Q: What does r2SCAN give for Hf<sub>3</sub>Be<sub>4</sub>C<sub>5</sub> (space group R-3m, No. 166)?
A: The ΔE<sub>f</sub> is -0.65 eV/atom.

Q: What does r2SCAN+rVV10 give for the (10-10) face of KAu<sub>3</sub>SnSi<sub>2</sub>Te<sub>6</sub> (space group P312, No. 149)?
A: The surface energy σ is 0.29 J/m^2.

Q: What does r2SCAN+U give for NbV3O10 (space group P21)?
A: The density is 3.12 g/cm^3 and the ΔE vs. competing phases is 21 meV/atom.

Task: estimate the r2SCAN+rVV10 result for the (10-13) face of WMoTe<sub>2</sub>Se<sub>2</sub> (space group P-6m2, No. 187) (remark: may be polar).
Answer: surface energy σ 0.96 J/m^2

Q: What does r2SCAN give for the (100) face of Cs<sub>3</sub>Ag (space group Cmcm, No. 63)?
A: The surface energy σ is 0.07 J/m^2.

Q: What does r2SCAN with independent particles and HSE06's gap, where absorption reaches 1 per μm give for Ba<sub>4</sub>ZrO<sub>6</sub> (space group R-3c, No. 167)?
A: The E(α = 1 μm⁻¹) is 4.79 eV.

Task: estimate the PBE0 result for RbScTi<sub>2</sub>O<sub>6</sub> (space group R-3, No. 148).
Answer: low-frequency dielectric constant 19.5

Q: What does r2SCAN give for the (041) face of actinium oxide (Ac<sub>2</sub>O<sub>3</sub>) (space group Cmcm, No. 63)?
A: The surface energy σ is 0.81 J/m^2.

Task: estimate the r2SCAN+rVV10 result for Be<sub>4</sub>TeSe<sub>3</sub> (space group P-43m, No. 215) (temperature: 300).
Answer: maximum directional lattice thermal conductivity at room temperature from the Boltzmann transport equation with r2SCAN 49.59 W/m·K, isotopically pure average lattice thermal conductivity at room temperature (r2SCAN, BTE) 76.43 W/m·K, Γ<sub>4ph</sub>/Γ<sub>total</sub> of heat-carrying phonons at room temperature (r2SCAN, BTE) 5.9 %, phonon mean-free-path at a normalised accumulated thermal conductivity of 0.5 at room temperature (Peierls–Boltzmann equation, r²SCAN) 144.8 nm, BTE-calculated LTC along the a axis at room temperature using r2SCAN 49.59 W/m·K and BTE-calculated b-direction phonon thermal conductivity κ<sub>ph</sub> at room temperature in r2SCAN 49.59 W/m·K

Q: What does HSE06 give for Li<sub>2</sub>Sr<sub>5</sub>Ca<sub>10</sub>Si<sub>4</sub>S<sub>18</sub> (space group P3m1, No. 156)?
A: The calculated minimum vertical gap between the valence and conduction bands is 1.54 eV and the calculated fundamental gap including spin–orbit effects is 1.52 eV.

Task: estimate the r2SCAN result for K<sub>3</sub>GaAl<sub>8</sub> (space group I-4m2, No. 119).
Answer: incompressibility 39 GPa

Task: estimate the r2SCAN result for RuOs<sub>3</sub>Si<sub>4</sub> (space group Im-3m, No. 229).
Answer: ΔE<sub>f</sub> -0.42 eV/atom